{"compound": "zinc-blende InAs", "space_group": "F-43m", "system": "(110) surface, 6.6 Å film", "method": "LDA", "remark": "doubtful: it includes the strain energy of another functional's geometry", "surface formation energy [J/m²]": 0.67, "measured": "surface energy 0.43 J/m² (single crystal, (110) face, indentation)"}